Simulation summary

Cl8Ge2SnZn [P-1]
functional: r²SCAN+rVV10
formation energy from the elements: -1.07 eV per atom

YRuF6 [R-3]
functional: DFT-r2SCAN
formation energy from the elements: -3.09 eV per atom

AlCs3H6 [Fm-3m]
functional: DFT-r2SCAN
formation energy from the elements: -0.31 eV per atom

Cl2S2Yb [P-1]
functional: r²SCAN+rVV10
formation energy from the elements: -1.59 eV per atom

ZnIrSbO6 [P42nm]
functional: DFT-r2SCAN
formation energy from the elements: -1.28 eV per atom

Al3RuSi2Zr3 [P-62m]
functional: DFT-r2SCAN
formation energy from the elements: -0.77 eV per atom

Cu2OSeSr [Cmcm]
functional: DFT-r2SCAN
formation energy from the elements: -1.24 eV per atom

La6Ru3Ag [P21/m]
functional: DFT-r2SCAN
formation energy from the elements: -0.27 eV per atom

BC4LiO8 [Pnma]
functional: DFT-r2SCAN
formation energy from the elements: -1.51 eV per atom

Ti3CO2 [Fddd]
functional: DFT-r2SCAN
formation energy from the elements: -2.19 eV per atom

SrHgSn [P63mc]
functional: DFT-r2SCAN
formation energy from the elements: -0.64 eV per atom

AlHfRh2 [I4/mmm]
functional: DFT-r2SCAN
formation energy from the elements: -1.09 eV per atom

ZrPd9Au2 [P4/mmm]
functional: DFT-r2SCAN
formation energy from the elements: -0.35 eV per atom

SrMg2Cu2Sn2 [R-3m]
functional: DFT-r2SCAN
formation energy from the elements: -0.34 eV per atom

Li2CeSbSe4 [I-4m2]
functional: DFT-r2SCAN
formation energy from the elements: -1.30 eV per atom

Ac2K2O10Ti3 [I4/mmm]
functional: DFT-r2SCAN
formation energy from the elements: -3.33 eV per atom